Relaxed structures from a DFT study of Cu on Pt's site at the 1/2⟨110⟩ 60° dislocation in Pt (Fm-3m)

They can include metastable forms and reference structures, such as a clean host or a free molecule. Learned potentials proposed many of the starting structures, and made any amorphous part.

The defect in the dipole's cell (CuPt629), relaxed in PBEsol with the first 423 atoms held:
630
Lattice="42.2779 0 -0.6929 1.1936 27.1104 0.6847 0 0 8.3149" pbc="T T T"
Pt 40.86 10.074 -0.264
Pt 42.398 12.442 -0.335
Pt 39.259 14.587 -0.259
Pt 14.929 1.365 -0.198
Pt 39.349 7.726 -0.17
Pt 36.134 9.88 -0.16
Pt 37.696 12.225 -0.211
Pt 41.211 3.319 -0.053
Pt 37.839 5.403 -0.083
Pt 34.557 14.402 -0.139
Pt 34.724 0.798 -0.013
Pt 39.685 1.034 0.012
Pt 36.293 3.096 -0.031
Pt 32.961 19.008 -0.016
Pt 28.44 18.987 0.079
Pt 30.981 21.285 0.077
Pt 6.497 8.136 0.16
Pt 23.827 19.183 0.162
Pt 19.104 19.406 0.208
Pt 25.807 21.382 0.175
Pt 20.867 21.591 0.25
Pt 27.601 23.53 0.167
Pt 3.283 10.302 0.276
Pt 32.673 23.462 0.268
Pt 22.611 23.738 0.27
Pt 1.832 7.935 0.397
Pt 3.902 3.552 0.641
Pt 0.425 5.613 0.55
Pt 34.325 25.638 0.584
Pt 2.385 1.282 0.67
Pt 5.384 5.79 0.67
Pt 7.409 1.505 0.841
Pt 36.349 21.351 0.757
Pt 37.831 23.591 0.782
Pt 42.799 23.824 0.782
Pt 39.347 25.862 0.753
Pt 41.306 21.53 0.872
Pt 39.896 19.208 1.022
Pt 40.049 12.33 1.115
Pt 41.607 14.702 1.062
Pt 38.444 16.842 1.143
Pt 12.444 1.446 1.191
Pt 9.064 3.68 1.159
Pt 41.734 7.829 1.162
Pt 38.498 9.97 1.181
Pt 35.341 12.139 1.224
Pt 36.91 14.479 1.191
Pt 14.135 3.605 1.255
Pt 40.266 5.507 1.277
Pt 10.762 5.854 1.346
Pt 36.963 7.631 1.253
Pt 13.284 8.148 1.343
Pt 33.757 16.672 1.294
Pt 35.228 19.006 1.259
Pt 37.2 0.908 1.405
Pt 42.171 1.156 1.377
Pt 38.747 3.204 1.353
Pt 8.763 8.133 1.436
Pt 30.706 18.963 1.42
Pt 2.049 26.11 1.411
Pt 7.009 26.345 1.436
Pt 10.299 10.499 1.458
Pt 11.866 12.784 1.473
Pt 13.451 15.044 1.499
Pt 8.742 15.061 1.545
Pt 15.062 17.283 1.539
Pt 10.327 17.362 1.539
Pt 26.149 19.072 1.509
Pt 7.154 19.589 1.536
Pt 28.346 21.308 1.51
Pt 3.893 21.74 1.505
Pt 8.726 21.892 1.52
Pt 30.121 23.47 1.534
Pt 5.439 24.047 1.453
Pt 5.625 10.413 1.583
Pt 7.17 12.741 1.56
Pt 4.032 14.919 1.631
Pt 5.595 17.263 1.58
Pt 21.477 19.298 1.577
Pt 2.381 19.417 1.591
Pt 16.719 19.502 1.596
Pt 11.931 19.631 1.558
Pt 33.658 21.317 1.557
Pt 23.322 21.483 1.603
Pt 13.566 21.857 1.617
Pt 25.098 23.625 1.606
Pt 10.327 24.161 1.561
Pt 4.186 8.041 1.68
Pt 0.937 10.184 1.742
Pt 2.468 12.557 1.679
Pt 0.869 17.07 1.684
Pt 18.426 21.693 1.653
Pt 20.14 23.853 1.695
Pt 15.229 24.049 1.711
Pt 11.971 26.372 1.709
Pt 16.908 26.219 1.792
Pt 2.878 5.714 1.933
Pt 1.406 3.435 2.005
Pt 35.275 23.471 2.022
Pt 4.893 1.414 2.082
Pt 36.84 25.73 2.113
Pt 41.839 25.987 2.124
Pt 6.46 3.672 2.175
Pt 40.326 23.708 2.189
Pt 42.273 19.314 2.337
Pt 38.853 21.428 2.261
Pt 42.398 12.442 2.437
Pt 40.791 16.959 2.449
Pt 9.943 1.492 2.474
Pt 40.859 10.074 2.507
Pt 39.259 14.587 2.513
Pt 37.541 19.102 2.509
Pt 14.929 1.365 2.573
Pt 8.079 5.824 2.644
Pt 39.349 7.726 2.602
Pt 36.134 9.88 2.612
Pt 37.696 12.225 2.561
Pt 34.557 14.402 2.632
Pt 36.102 16.73 2.608
Pt 36.293 3.096 2.741
Pt 41.211 3.319 2.719
Pt 11.615 3.668 2.662
Pt 37.839 5.403 2.688
Pt 13.394 5.828 2.683
Pt 34.724 0.798 2.759
Pt 39.685 1.034 2.783
Pt 11.017 8.177 2.773
Pt 12.629 10.482 2.798
Pt 14.214 12.732 2.826
Pt 32.961 19.008 2.756
Pt 30.98 21.285 2.848
Pt 2.986 23.939 2.84
Pt 4.534 26.236 2.789
Pt 6.497 8.136 2.932
Pt 7.97 10.47 2.898
Pt 9.519 12.784 2.899
Pt 15.803 14.967 2.87
Pt 11.096 15.078 2.904
Pt 17.423 17.193 2.923
Pt 7.96 17.331 2.938
Pt 12.695 17.344 2.923
Pt 28.44 18.987 2.851
Pt 23.827 19.183 2.934
Pt 4.767 19.512 2.939
Pt 9.541 19.634 2.925
Pt 25.807 21.382 2.947
Pt 1.466 21.637 2.916
Pt 6.312 21.83 2.886
Pt 11.142 21.902 2.95
Pt 27.601 23.53 2.939
Pt 7.883 24.131 2.87
Pt 9.486 26.403 2.935
Pt 3.283 10.302 3.048
Pt 4.817 12.664 3.001
Pt 6.387 15.004 2.968
Pt 3.231 17.173 3.01
Pt 19.104 19.406 2.98
Pt 14.325 19.58 2.967
Pt 20.867 21.591 3.021
Pt 15.994 21.783 3.035
Pt 32.672 23.462 3.04
Pt 22.611 23.738 3.042
Pt 12.779 24.121 3.044
Pt 1.679 14.814 3.077
Pt 17.681 23.958 3.103
Pt 1.832 7.935 3.169
Pt 14.443 26.308 3.173
Pt 0.425 5.613 3.322
Pt 2.385 1.282 3.441
Pt 3.902 3.552 3.412
Pt 5.385 5.79 3.442
Pt 34.325 25.638 3.356
Pt 36.348 21.351 3.529
Pt 39.347 25.862 3.524
Pt 7.409 1.505 3.613
Pt 41.306 21.53 3.643
Pt 37.831 23.591 3.554
Pt 42.799 23.824 3.553
Pt 41.607 14.702 3.833
Pt 39.896 19.208 3.794
Pt 9.064 3.68 3.931
Pt 41.734 7.829 3.933
Pt 40.049 12.33 3.886
Pt 38.444 16.842 3.915
Pt 12.444 1.446 3.963
Pt 14.135 3.605 4.027
Pt 40.266 5.507 4.048
Pt 36.963 7.631 4.025
Pt 38.498 9.97 3.953
Pt 35.341 12.139 3.996
Pt 36.91 14.479 3.962
Pt 35.228 19.006 4.031
Pt 42.171 1.156 4.149
Pt 38.747 3.204 4.125
Pt 10.763 5.854 4.118
Pt 13.284 8.148 4.114
Pt 33.757 16.672 4.065
Pt 37.2 0.908 4.177
Pt 8.763 8.133 4.208
Pt 10.299 10.499 4.23
Pt 11.866 12.784 4.245
Pt 30.706 18.963 4.192
Pt 5.439 24.047 4.225
Pt 2.049 26.11 4.182
Pt 7.009 26.345 4.208
Pt 7.17 12.741 4.331
Pt 13.451 15.044 4.271
Pt 8.742 15.061 4.316
Pt 15.062 17.283 4.311
Pt 10.327 17.362 4.311
Pt 26.149 19.072 4.281
Pt 21.477 19.298 4.349
Pt 7.153 19.589 4.308
Pt 11.931 19.631 4.33
Pt 28.345 21.308 4.282
Pt 33.657 21.317 4.329
Pt 3.893 21.74 4.277
Pt 8.726 21.892 4.292
Pt 30.12 23.47 4.306
Pt 10.327 24.161 4.332
Pt 5.625 10.413 4.355
Pt 2.468 12.557 4.45
Pt 4.032 14.919 4.403
Pt 5.595 17.263 4.352
Pt 2.381 19.417 4.362
Pt 16.719 19.502 4.367
Pt 23.322 21.483 4.375
Pt 18.426 21.693 4.425
Pt 13.566 21.857 4.389
Pt 25.097 23.625 4.377
Pt 4.186 8.041 4.452
Pt 0.937 10.184 4.514
Pt 0.869 17.07 4.456
Pt 20.14 23.853 4.467
Pt 15.229 24.049 4.482
Pt 11.971 26.372 4.48
Pt 16.908 26.219 4.564
Pt 2.878 5.714 4.705
Pt 1.406 3.435 4.777
Pt 35.275 23.471 4.794
Pt 4.894 1.414 4.854
Pt 6.46 3.672 4.947
Pt 36.84 25.729 4.884
Pt 41.839 25.987 4.895
Pt 38.853 21.428 5.033
Pt 40.325 23.708 4.96
Pt 42.273 19.314 5.109
Pt 9.943 1.492 5.246
Pt 42.398 12.442 5.208
Pt 40.791 16.959 5.22
Pt 14.929 1.365 5.345
Pt 40.859 10.074 5.279
Pt 37.696 12.225 5.332
Pt 39.259 14.587 5.284
Pt 37.541 19.102 5.281
Pt 11.615 3.668 5.433
Pt 8.079 5.824 5.416
Pt 39.349 7.726 5.373
Pt 36.134 9.88 5.384
Pt 34.557 14.402 5.404
Pt 36.102 16.73 5.38
Pt 34.724 0.798 5.53
Pt 36.293 3.096 5.513
Pt 41.211 3.319 5.491
Pt 37.839 5.403 5.46
Pt 13.394 5.828 5.455
Pt 11.017 8.177 5.545
Pt 32.961 19.008 5.528
Pt 39.685 1.034 5.555
Pt 12.629 10.482 5.569
Pt 14.214 12.732 5.597
Pt 15.803 14.967 5.641
Pt 28.44 18.987 5.622
Pt 30.98 21.285 5.62
Pt 2.986 23.939 5.612
Pt 7.883 24.131 5.642
Pt 4.534 26.236 5.56
Pt 6.497 8.136 5.703
Pt 7.97 10.47 5.67
Pt 9.519 12.784 5.67
Pt 6.387 15.004 5.739
Pt 11.096 15.078 5.675
Pt 17.423 17.193 5.695
Pt 7.96 17.331 5.71
Pt 12.695 17.344 5.695
Pt 23.827 19.183 5.705
Pt 4.767 19.512 5.711
Pt 9.541 19.634 5.697
Pt 14.325 19.58 5.739
Pt 25.806 21.382 5.718
Pt 1.465 21.637 5.688
Pt 6.312 21.83 5.658
Pt 11.142 21.902 5.722
Pt 27.6 23.529 5.711
Pt 9.486 26.403 5.706
Pt 3.283 10.302 5.819
Pt 4.817 12.664 5.772
Pt 1.679 14.814 5.848
Pt 3.231 17.173 5.782
Pt 19.104 19.406 5.751
Pt 20.867 21.591 5.793
Pt 15.994 21.783 5.807
Pt 32.672 23.462 5.812
Pt 22.61 23.738 5.813
Pt 12.779 24.121 5.815
Pt 1.832 7.935 5.94
Pt 17.68 23.958 5.875
Pt 14.443 26.308 5.944
Pt 0.425 5.613 6.093
Pt 34.325 25.638 6.127
Pt 2.385 1.282 6.213
Pt 3.902 3.552 6.184
Pt 5.385 5.79 6.213
Pt 36.348 21.351 6.3
Pt 37.831 23.591 6.326
Pt 42.799 23.824 6.325
Pt 39.347 25.862 6.296
Pt 7.409 1.505 6.384
Pt 41.306 21.53 6.415
Pt 41.607 14.702 6.605
Pt 39.896 19.208 6.565
Pt 12.444 1.446 6.735
Pt 9.064 3.68 6.702
Pt 41.734 7.829 6.705
Pt 38.498 9.97 6.725
Pt 40.049 12.33 6.658
Pt 36.91 14.479 6.734
Pt 38.444 16.842 6.686
Pt 14.135 3.605 6.798
Pt 40.266 5.507 6.82
Pt 36.963 7.631 6.797
Pt 35.341 12.139 6.768
Pt 33.757 16.672 6.837
Pt 35.228 19.006 6.802
Pt 37.2 0.908 6.948
Pt 42.171 1.156 6.921
Pt 38.747 3.204 6.897
Pt 10.762 5.854 6.889
Pt 13.284 8.148 6.886
Pt 8.763 8.133 6.98
Pt 10.299 10.499 7.002
Pt 11.866 12.784 7.017
Pt 13.451 15.044 7.042
Pt 30.706 18.962 6.963
Pt 3.893 21.74 7.048
Pt 5.439 24.047 6.996
Pt 2.049 26.11 6.954
Pt 7.009 26.345 6.979
Pt 5.625 10.413 7.126
Pt 7.17 12.741 7.103
Pt 8.742 15.061 7.088
Pt 5.595 17.263 7.123
Pt 15.062 17.283 7.083
Pt 10.327 17.362 7.083
Pt 26.149 19.072 7.053
Pt 21.477 19.298 7.12
Pt 2.381 19.417 7.134
Pt 16.719 19.502 7.139
Pt 7.153 19.589 7.08
Pt 11.931 19.631 7.101
Pt 28.345 21.308 7.054
Pt 33.657 21.317 7.101
Pt 23.322 21.483 7.147
Pt 8.726 21.892 7.063
Pt 30.12 23.47 7.078
Pt 25.097 23.625 7.149
Pt 10.327 24.161 7.104
Pt 4.186 8.041 7.224
Pt 2.468 12.557 7.222
Pt 4.032 14.919 7.174
Pt 0.869 17.07 7.227
Pt 18.426 21.693 7.196
Pt 13.566 21.857 7.16
Pt 20.14 23.853 7.239
Pt 0.937 10.184 7.286
Pt 15.229 24.049 7.254
Pt 16.908 26.219 7.336
Pt 11.971 26.372 7.252
Pt 1.406 3.435 7.549
Pt 2.878 5.714 7.477
Pt 4.893 1.414 7.625
Pt 35.275 23.471 7.566
Pt 6.46 3.672 7.718
Pt 40.325 23.708 7.732
Pt 36.84 25.729 7.656
Pt 41.839 25.987 7.667
Pt 38.853 21.428 7.804
Pt 42.273 19.314 7.88
Pt 9.943 1.492 8.018
Pt 40.791 16.959 7.992
Pt 37.541 19.102 8.053
Pt 11.615 3.668 8.205
Pt 8.079 5.824 8.187
Pt 13.393 5.828 8.227
Pt 36.102 16.73 8.152
Pt 11.017 8.177 8.317
Pt 12.629 10.482 8.341
Pt 4.533 26.236 8.332
Pt 7.97 10.47 8.442
Pt 14.214 12.732 8.369
Pt 9.519 12.784 8.442
Pt 15.803 14.967 8.413
Pt 11.096 15.078 8.447
Pt 6.312 21.83 8.429
Pt 2.986 23.939 8.384
Pt 7.883 24.131 8.414
Pt 4.817 12.664 8.544
Pt 6.387 15.004 8.511
Pt 17.423 17.193 8.467
Pt 7.96 17.331 8.482
Pt 12.695 17.344 8.467
Pt 4.767 19.512 8.483
Pt 9.541 19.634 8.468
Pt 14.325 19.58 8.511
Pt 1.465 21.637 8.46
Pt 11.142 21.902 8.493
Pt 9.485 26.403 8.478
Pt 1.679 14.814 8.62
Pt 3.231 17.173 8.554
Pt 15.994 21.783 8.578
Pt 17.68 23.958 8.647
Pt 12.779 24.121 8.587
Pt 14.443 26.308 8.716
Pt 24.829 0.918 -0.367
Pt 29.76 0.77 -0.284
Pt 19.891 1.142 -0.292
Pt 26.505 3.088 -0.286
Pt 21.601 3.285 -0.269
Pt 28.15 5.294 -0.188
Pt 23.312 5.45 -0.223
Pt 31.4 2.984 -0.137
Pt 33.002 5.251 -0.096
Pt 29.798 7.51 -0.136
Pt 25.009 7.637 -0.131
Pt 34.575 7.553 -0.114
Pt 26.663 9.849 -0.117
Pt 31.399 9.778 -0.116
Pt 28.276 12.089 -0.078
Pt 32.985 12.08 -0.123
Pt 29.86 14.353 -0.052
Pt 23.578 12.269 -0.05
Pt 25.169 14.491 0.011
Pt 31.427 16.641 -0.038
Pt 20.492 14.739 0.061
Pt 26.767 16.724 0.053
Pt 22.111 16.962 0.121
Pt 29.29 25.693 0.232
Pt 24.327 25.877 0.279
Pt 19.377 26.113 0.375
Pt 27.289 0.831 1.026
Pt 22.365 1.027 1.048
Pt 17.41 1.26 1.143
Pt 24.059 3.19 1.098
Pt 28.945 3.023 1.153
Pt 19.13 3.398 1.153
Pt 30.582 5.242 1.245
Pt 25.73 5.381 1.181
Pt 20.886 5.55 1.178
Pt 15.934 5.753 1.248
Pt 27.372 7.561 1.244
Pt 22.651 7.727 1.229
Pt 32.245 0.741 1.261
Pt 33.845 3.012 1.325
Pt 35.418 5.312 1.308
Pt 32.186 7.508 1.272
Pt 17.903 7.949 1.263
Pt 29.022 9.789 1.273
Pt 33.766 9.81 1.256
Pt 24.312 9.904 1.282
Pt 19.621 10.166 1.299
Pt 25.923 12.145 1.322
Pt 30.63 12.059 1.289
Pt 32.208 14.356 1.293
Pt 14.959 10.407 1.368
Pt 21.241 12.387 1.357
Pt 16.56 12.637 1.411
Pt 27.51 14.397 1.366
Pt 22.83 14.609 1.424
Pt 29.095 16.654 1.395
Pt 18.151 14.86 1.467
Pt 24.44 16.833 1.477
Pt 19.773 17.083 1.527
Pt 26.806 25.772 1.621
Pt 31.791 25.65 1.722
Pt 21.852 25.994 1.715
Pt 24.828 0.924 2.405
Pt 29.759 0.77 2.487
Pt 19.888 1.141 2.479
Pt 26.498 3.104 2.49
Pt 21.596 3.28 2.501
Pt 23.334 5.469 2.547
Pt 31.398 2.985 2.635
Pt 16.643 3.51 2.588
Pt 28.157 5.287 2.58
Pt 18.426 5.654 2.592
Pt 29.783 7.508 2.637
Cu 25.013 7.632 2.603
Pt 20.268 7.838 2.618
Pt 32.985 12.08 2.648
Pt 33.002 5.251 2.675
Pt 34.575 7.553 2.658
Pt 15.577 8.061 2.685
Pt 26.647 9.82 2.652
Pt 31.394 9.776 2.655
Pt 21.96 10.043 2.664
Pt 17.288 10.294 2.717
Pt 28.279 12.093 2.694
Pt 23.582 12.251 2.722
Pt 29.861 14.355 2.719
Pt 31.426 16.64 2.734
Pt 18.903 12.514 2.768
Pt 25.169 14.481 2.781
Pt 20.492 14.737 2.832
Pt 26.766 16.721 2.824
Pt 22.111 16.96 2.892
Pt 29.29 25.692 3.004
Pt 24.328 25.877 3.051
Pt 19.378 26.114 3.146
Pt 27.289 0.832 3.794
Pt 22.364 1.025 3.82
Pt 17.41 1.26 3.916
Pt 28.947 3.024 3.926
Pt 24.056 3.19 3.868
Pt 19.13 3.398 3.925
Pt 25.728 5.383 3.922
Pt 20.886 5.55 3.946
Pt 32.246 0.742 4.032
Pt 30.583 5.243 4.019
Pt 15.933 5.752 4.019
Pt 32.186 7.508 4.04
Pt 27.376 7.558 3.985
Pt 22.658 7.726 3.97
Pt 17.903 7.949 4.031
Pt 29.021 9.788 4.039
Pt 33.766 9.811 4.026
Pt 24.314 9.91 4.024
Pt 33.846 3.013 4.096
Pt 35.418 5.313 4.08
Pt 19.62 10.167 4.073
Pt 14.959 10.407 4.14
Pt 25.923 12.148 4.091
Pt 30.63 12.059 4.061
Pt 21.242 12.387 4.13
Pt 27.511 14.396 4.138
Pt 32.209 14.356 4.065
Pt 16.56 12.636 4.182
Pt 22.831 14.609 4.193
Pt 18.15 14.86 4.238
Pt 29.095 16.654 4.167
Pt 24.441 16.834 4.247
Pt 19.773 17.083 4.298
Pt 26.805 25.772 4.392
Pt 31.791 25.65 4.494
Pt 21.851 25.994 4.487
Pt 24.828 0.919 5.176
Pt 29.76 0.77 5.258
Pt 19.89 1.142 5.25
Pt 26.506 3.09 5.264
Pt 21.6 3.284 5.274
Pt 28.15 5.295 5.349
Pt 23.312 5.447 5.317
Pt 25.014 7.632 5.332
Pt 31.4 2.984 5.407
Pt 16.641 3.51 5.36
Pt 33.002 5.251 5.447
Pt 18.418 5.652 5.362
Pt 29.799 7.51 5.413
Pt 34.575 7.554 5.43
Pt 20.254 7.836 5.391
Pt 26.663 9.847 5.423
Pt 31.399 9.778 5.425
Pt 21.967 10.04 5.431
Pt 32.985 12.08 5.419
Pt 15.578 8.061 5.457
Pt 17.288 10.294 5.488
Pt 28.275 12.089 5.464
Pt 23.579 12.269 5.497
Pt 18.901 12.516 5.54
Pt 29.86 14.352 5.49
Pt 31.427 16.641 5.505
Pt 25.168 14.492 5.553
Pt 20.492 14.738 5.603
Pt 26.767 16.723 5.595
Pt 22.112 16.961 5.664
Pt 29.29 25.692 5.776
Pt 24.327 25.876 5.822
Pt 19.377 26.113 5.918
Pt 27.293 0.828 6.566
Pt 22.363 1.025 6.592
Pt 24.059 3.181 6.64
Pt 17.411 1.26 6.687
Pt 28.949 3.027 6.697
Pt 19.128 3.397 6.697
Pt 25.729 5.369 6.711
Pt 20.872 5.548 6.719
Pt 32.246 0.741 6.804
Pt 30.582 5.241 6.79
Pt 15.929 5.751 6.791
Pt 32.19 7.508 6.814
Pt 27.39 7.564 6.773
Pt 22.641 7.725 6.757
Pt 17.9 7.949 6.804
Pt 29.032 9.791 6.814
Pt 33.769 9.813 6.798
Pt 24.312 9.928 6.809
Pt 19.622 10.169 6.843
Pt 30.63 12.061 6.832
Pt 32.208 14.356 6.837
Pt 33.846 3.013 6.868
Pt 35.418 5.313 6.852
Pt 14.959 10.408 6.912
Pt 25.922 12.163 6.864
Pt 21.24 12.388 6.901
Pt 27.512 14.4 6.91
Pt 29.095 16.653 6.938
Pt 16.56 12.637 6.953
Pt 22.83 14.616 6.967
Pt 18.151 14.861 7.01
Pt 24.442 16.839 7.02
Pt 19.773 17.083 7.07
Pt 26.805 25.769 7.164
Pt 31.791 25.65 7.266
Pt 21.85 25.995 7.258
Pt 16.641 3.51 8.132
Pt 18.417 5.652 8.136
Pt 20.252 7.836 8.157
Pt 15.578 8.061 8.227
Pt 21.967 10.039 8.209
Pt 17.288 10.294 8.26
Pt 18.901 12.516 8.311

The defect in the perfect supercell (CuPt242), relaxed in PBEsol with the first 39 atoms held:
243
Lattice="21.6026 0 1.3858 12.0015 20.3671 1.3858 0 0 8.3149" pbc="T T T"
Pt 7.201 6.789 1.386
Pt 8.801 9.052 1.386
Pt 8.001 4.526 2.772
Pt 9.601 6.789 2.772
Pt 6.401 9.052 2.772
Pt 11.201 9.052 2.772
Pt 17.602 11.315 2.772
Pt 22.403 11.315 2.772
Pt 19.202 13.578 2.772
Pt 20.803 15.841 2.772
Pt 7.201 6.789 4.157
Pt 8.801 9.052 4.157
Pt 20.002 11.315 4.157
Pt 24.803 11.315 4.157
Pt 21.603 13.578 4.157
Pt 8.001 4.526 5.543
Pt 9.601 6.789 5.543
Pt 6.401 9.052 5.543
Pt 11.201 9.052 5.543
Pt 17.602 11.315 5.543
Pt 22.403 11.315 5.543
Pt 19.202 13.578 5.543
Pt 20.803 15.841 5.543
Pt 7.201 6.789 6.929
Pt 8.801 9.052 6.929
Pt 20.002 11.315 6.929
Pt 24.803 11.315 6.929
Pt 21.603 13.578 6.929
Pt 8.001 4.526 8.315
Pt 9.601 6.789 8.315
Pt 6.401 9.052 8.315
Pt 11.201 9.052 8.315
Pt 17.602 11.315 8.315
Pt 22.403 11.315 8.315
Pt 19.202 13.578 8.315
Pt 20.803 15.841 8.315
Pt 20.002 11.315 9.701
Pt 24.803 11.315 9.701
Pt 21.603 13.578 9.701
Pt 2.4 -0.001 1.389
Pt 7.202 0 1.387
Pt 12.005 0 1.385
Pt 16.833 0 1.373
Pt 18.412 2.233 1.371
Pt 3.997 2.261 1.385
Pt 8.802 2.264 1.386
Pt 13.607 2.26 1.388
Pt 5.599 4.524 1.386
Pt 10.403 4.526 1.386
Pt 15.207 4.522 1.387
Pt 12.003 6.788 1.386
Pt 16.803 6.786 1.384
Pt 13.601 9.053 1.387
Pt 10.401 11.318 1.386
Pt 15.202 11.315 1.387
Pt 12 13.582 1.385
Pt 13.597 15.845 1.389
Pt 19.203 -0.001 2.733
Pt 4.803 0 2.772
Pt 9.602 0 2.772
Pt 14.403 0 2.776
Pt 1.597 2.258 2.772
Pt 6.402 2.264 2.772
Pt 11.204 2.263 2.772
Pt 16.016 2.253 2.77
Pt 20.798 2.257 2.77
Pt 3.198 4.524 2.772
Pt 12.805 4.524 2.772
Pt 17.603 4.525 2.774
Pt 22.4 4.522 2.771
Pt 4.8 6.787 2.772
Pt 14.403 6.787 2.771
Pt 19.203 6.785 2.771
Pt 24.002 6.787 2.771
Pt 20.802 9.05 2.771
Pt 16.002 9.051 2.772
Pt 25.603 9.051 2.772
Pt 8.001 11.318 2.772
Pt 12.801 11.316 2.773
Pt 27.204 11.315 2.772
Pt 9.601 13.582 2.772
Pt 14.4 13.58 2.772
Pt 24.003 13.58 2.772
Pt 28.806 13.582 2.772
Pt 11.201 15.842 2.776
Pt 15.999 15.843 2.773
Pt 25.607 15.845 2.772
Pt 30.405 15.858 2.771
Pt 12.787 18.115 2.77
Pt 17.601 18.105 2.772
Pt 22.406 18.105 2.772
Pt 27.219 18.111 2.771
Pt 31.995 18.133 2.759
Pt 2.399 0 4.156
Pt 7.2 -0.001 4.158
Pt 11.999 0 4.158
Pt 21.586 0.004 4.158
Pt 18.412 2.249 4.158
Pt 3.997 2.261 4.159
Pt 8.802 2.263 4.158
Pt 13.608 2.261 4.159
Pt 5.598 4.524 4.158
Pt 10.403 4.525 4.158
Pt 15.206 4.52 4.158
Pt 20 4.522 4.158
Pt 12.002 6.787 4.157
Pt 16.802 6.791 4.157
Pt 21.602 6.786 4.158
Pt 13.602 9.051 4.158
Pt 18.403 9.052 4.157
Pt 23.202 9.05 4.158
Pt 10.4 11.315 4.158
Pt 15.201 11.316 4.158
Pt 12.002 13.576 4.159
Pt 16.801 13.58 4.158
Pt 26.405 13.58 4.157
Pt 13.598 15.848 4.159
Pt 18.401 15.842 4.158
Pt 23.205 15.843 4.158
Pt 28.006 15.845 4.158
Pt 15.195 18.106 4.158
Pt 20.002 18.104 4.158
Pt 24.807 18.106 4.157
Pt 29.608 18.11 4.156
Pt 4.797 -0.001 5.546
Pt 9.6 -0.001 5.544
Pt 14.402 0.001 5.542
Pt 1.584 2.256 5.546
Pt 6.398 2.262 5.544
Pt 11.203 2.262 5.544
Pt 16.016 2.252 5.547
Pt 20.798 2.257 5.547
Pt 3.197 4.522 5.544
Pt 12.805 4.524 5.543
Pt 17.602 4.525 5.54
Pt 22.4 4.522 5.544
Pt 4.801 6.787 5.543
Pt 14.403 6.787 5.544
Pt 19.202 6.785 5.544
Pt 24.002 6.787 5.544
Pt 20.802 9.05 5.544
Pt 16.002 9.051 5.543
Pt 25.603 9.051 5.543
Pt 8.001 11.317 5.544
Pt 12.801 11.316 5.543
Pt 27.203 11.316 5.543
Pt 9.601 13.582 5.545
Pt 14.4 13.58 5.545
Pt 24.004 13.579 5.543
Pt 28.804 13.581 5.544
Pt 11.2 15.842 5.543
Pt 15.998 15.843 5.544
Pt 25.605 15.843 5.544
Pt 30.406 15.845 5.545
Pt 12.787 18.114 5.548
Pt 17.599 18.104 5.544
Pt 22.402 18.103 5.544
Pt 27.207 18.109 5.544
Pt 31.994 18.118 5.546
Pt 28.82 20.363 5.545
Pt 19.202 0.001 5.585
Pt 2.382 -0.002 6.93
Pt 7.2 -0.001 6.93
Pt 12.005 0 6.932
Pt 16.834 0.001 6.946
Pt 21.572 0 6.945
Pt 18.411 2.234 6.944
Pt 3.99 2.258 6.93
Pt 8.8 2.263 6.929
Pt 13.607 2.26 6.929
Pt 5.598 4.524 6.929
Pt 10.403 4.525 6.929
Pt 15.207 4.522 6.928
Pt 20 4.509 6.932
Pt 12.002 6.788 6.929
Pt 16.803 6.786 6.931
Pt 21.6 6.785 6.929
Pt 18.402 9.049 6.93
Pt 13.601 9.052 6.929
Pt 23.202 9.051 6.929
Pt 10.401 11.318 6.93
Pt 15.202 11.315 6.929
Pt 12 13.581 6.932
Pt 16.8 13.579 6.93
Pt 26.404 13.579 6.93
Pt 13.596 15.845 6.929
Pt 18.401 15.841 6.929
Pt 23.205 15.843 6.93
Pt 28.006 15.845 6.931
Pt 15.196 18.107 6.929
Pt 20.002 18.103 6.93
Pt 24.807 18.106 6.931
Pt 29.608 18.11 6.933
Pt 4.797 -0.001 8.314
Pt 9.602 0 8.315
Pt 14.419 0.002 8.316
Cu 19.202 0 8.316
Pt 20.779 2.23 8.316
Pt 1.584 2.255 8.313
Pt 6.398 2.262 8.315
Pt 11.203 2.263 8.316
Pt 16.009 2.258 8.316
Pt 3.197 4.522 8.315
Pt 12.806 4.523 8.315
Pt 17.606 4.509 8.315
Pt 22.403 4.526 8.315
Pt 4.801 6.787 8.315
Pt 14.403 6.787 8.315
Pt 19.203 6.778 8.315
Pt 24.003 6.789 8.315
Pt 20.802 9.049 8.315
Pt 25.602 9.05 8.315
Pt 16.002 9.051 8.315
Pt 8.002 11.318 8.315
Pt 12.801 11.316 8.316
Pt 27.203 11.314 8.315
Pt 9.601 13.589 8.316
Pt 14.401 13.58 8.316
Pt 24.003 13.579 8.315
Pt 28.805 13.582 8.316
Pt 15.997 15.844 8.316
Pt 25.606 15.845 8.316
Pt 11.197 15.858 8.316
Pt 30.405 15.858 8.319
Pt 12.795 18.109 8.316
Pt 17.6 18.104 8.315
Pt 22.405 18.105 8.316
Pt 27.219 18.112 8.318
Pt 31.994 18.134 8.332
Pt 21.571 -0.001 9.687
Pt 20.001 4.509 9.699
Pt 21.601 6.785 9.701
Pt 18.403 9.049 9.7
Pt 23.202 9.052 9.701
Pt 16.801 13.579 9.701
Pt 26.403 13.577 9.701
Pt 18.401 15.842 9.701
Pt 23.206 15.843 9.701
Pt 28.003 15.841 9.702
Pt 15.197 18.107 9.703
Pt 20.004 18.104 9.701
Pt 24.814 18.109 9.701
Pt 29.627 18.137 9.702
